DFT results

compound  space group  theory  remark  mixing enthalpy with respect to Cmc21 Cd₂HgS₂Se and Cmc21 Cd₂ZnS₂Se [meV atom⁻¹]
HgZnCd₄S₄Se₂  Cm  HSE  doubtful: it includes the strain energy of another functional's geometry  3.460